Calculated properties

Mg2VO4 in Fd-3m, #227, Na at the Mg position, site fraction 1/8 by PBEsol+SOC -> DOS within ~0.4 eV of E_F 0.362 states/eV per atom, total magnetic moment per cell 3.001 μ_B, highest spin magnetic moment among all atomic sites 0.878 μ_B, maximum absolute m_orb over all atomic sites 0.020 μ_B
ordered Hf0.8Zr0.2Se1.6Te0.4 in P3m1, #156 by rev-vdW-DF2 -> DOS within ~0.4 eV of E_F 0.200 states/eV per atom
Ag3Zn4Al2 in C2/m, #12, neutral missing Zn atom (next to 6 Ag, 2 Al and 4 Zn), 36-atom supercell by r2SCAN -> DOS within ~0.4 eV of E_F 0.292 states/eV per atom
RbCuFCl2 in I4/mcm, #140, Br at the F position, site fraction 1/6 by PBEsol -> DOS within ~0.4 eV of E_F 0.209 states/eV per atom
Cr2B in Fddd by r²SCAN+rVV10 -> DOS within ~0.4 eV of E_F 0.752 states/eV per atom
Hf3Pt2Ag3 in P-62m, #189 by PBEsol -> DOS within ~0.4 eV of E_F 0.526 states/eV per atom, Voigt–Reuss–Hill shear modulus 55.87 GPa, VRH Young's modulus 148.7 GPa, elastic tensor component C11 225.5 GPa, elastic tensor component C12 112.8 GPa, elastic tensor component C13 113.9 GPa
MnPd5As in P4/mmm, #123 by r2SCAN -> DOS within ~0.4 eV of E_F 0.307 states/eV per atom, degree of spin polarisation around E_F 25.00 %, highest spin magnetic moment among all atomic sites 4.345 μ_B
ScPt2Ag in I4/mmm, #139 by HSE06 -> DOS within ~0.4 eV of E_F 0.272 states/eV per atom